r2SCAN predicts that glassy Si-B-O-N (cation ratio Si:B = 65:35, N/(N+O) = 0.42) (remark: a learned potential made the glass) has a static dielectric constant ε0 of 4.84. r2SCAN predicts that glassy aluminum magnesium zirconium oxide (Mg/(Al+Mg+Zr) = 0.14, Zr/(Al+Mg+Zr) = 0.06) (remark: a learned potential made the glass) has a static dielectric constant ε0 of 9.67.